{"compound": "Co7Fe", "space_group": "Im-3m", "system": "(3 2 1) surface plane", "method": "r²SCAN", "surface formation energy [J/m2]": 2.73}
{"compound": "La5Se4Sn", "space_group": "I4/m", "system": "(3 1 0) surface plane", "method": "r²SCAN+rVV10", "surface formation energy [J/m2]": 0.72}
{"compound": "AgZr2", "space_group": "I4/mmm", "system": "(1 0 3) surface plane", "method": "r²SCAN+rVV10", "surface formation energy [J/m2]": 1.84}
{"compound": "D0a NbPt3", "system": "(0 1 2) surface plane", "method": "r²SCAN", "surface formation energy [J/m2]": 2.22}
{"compound": "CdRuTe4", "space_group": "P2/m", "system": "(1 0 0) surface plane", "method": "r²SCAN", "surface formation energy [J/m2]": 0.31}
{"compound": "AgCdSb", "space_group": "F-43m", "system": "(1 0 0) surface plane", "method": "r²SCAN+rVV10", "surface formation energy [J/m2]": 0.59}
{"compound": "N2WZn", "space_group": "P63mc", "system": "(10-15) surface plane", "method": "r²SCAN+rVV10", "surface formation energy [J/m2]": 2.65}
{"compound": "IrTiZn", "space_group": "P63/mmc", "system": "(10-12) surface plane", "method": "r²SCAN", "remark": "perhaps lowered by a distortion", "surface formation energy [J/m2]": 1.67}
{"compound": "cubic Ba2CaO6W", "system": "(1 0 0) surface plane", "method": "r²SCAN", "surface formation energy [J/m2]": 1.08}
{"compound": "Si4V5", "space_group": "Pnma", "system": "(0 2 1) surface plane", "method": "r²SCAN", "surface formation energy [J/m2]": 2.08}
{"compound": "Mo7SeF48", "space_group": "Im-3m", "system": "(310) surface", "method": "r²SCAN+rVV10", "remark": "perhaps lowered by a distortion", "surface formation energy [J/m2]": 0.02}
{"compound": "C40 NbSi2", "space_group": "P6422", "system": "(22-43) surface", "method": "r²SCAN", "surface formation energy [J/m2]": 2.16}